Calculated properties

| Crystal | Symmetry | System | Functional | Remark | Result |
|---|---|---|---|---|---|
| ordered In0.5Ga0.5Se | P-6m2 | Zn-for-In substitution, 1 in 8 | PBEsol | doubtful: it includes the strain energy of another functional's geometry | substitution energy 0.53 eV |
| Si2CGe | R3m | Al-for-Si substitution (3-fold site), under +0.5% of biaxial strain in the (0001) plane (on the ordered crystal's own axes), 7.14% Al | PBE | - | density of states within about 0.4 eV of the Fermi energy 0.179 states/eV per atom |
| In4GaSb3As2 | Cm | - | LDA | - | enthalpy of formation -0.14 eV/atom |
| NiSi2 | P-3m1 | (0001) surface, 5.3 Å film | PBEsol | - | E_surf 1.87 J/m2 |
| GeSi2N4 | P21/m | (010) surface, 4.5 Å film | PET-OMat-S (machine-learned potential) | - | E_surf 2.50 J/m2 |
| BaAu2PbO4 | C2/m | (010) surface, 7.6 Å film | revPBE | doubtful: it includes the strain energy of another functional's geometry | E_surf 0.33 J/m2 |
| Ga6AsP2Sb3 | P31m | (10-10) surface, 18.7 Å film | PBE | - | IP 4.42 eV |
| Hf2TiVN4 | P2/m | - | HSE06 | - | maximum spin magnetic moment on a single atom 1.850 μB |